First-principles data

| crystal | symmetry | system | theory | Δz above the unrelaxed step-edge atoms [Å] | lateral position relative to the bulk-terminated step edge (lower-terrace side positive) [Å] | minimum Bi-Mo distance [Å] |
|---|---|---|---|---|---|---|
| Mo | Im$\bar{3}$m, #229 | solute element Bi at the (110)-oriented free surface, stepped (5 4 $\bar{1}$) surface without reconstruction, 11.5 Å terraces, steps parallel to [1$\bar{1}$1], one step-edge Mo replaced by Bi every 8.1 Å along the step | GGA-PBEsol | 0.41 | 0.19 | 2.82 |